Computed values

AlAs (F-43m), 30° Shockley partial, Burgers vector 1/6⟨112⟩, line along ⟨110⟩, glide plane (111), core structure: glide set, with its core atoms paired along the line, dipole array with cores 19 Å apart by DFT-r2SCAN (remark: not checked against measurements) => E_c at r_0 = b, Al/As core average 0.184 eV/Å, total energy per unit length of dislocation line, E_core + E_el + E_SF, Al/As core average 0.419 eV/Å, elastic energy prefactor Kb²/(4π) of the dislocation line 0.124 eV/Å, dislocation excess volume per unit length (average of Al and As cores) 1.3 Å³/Å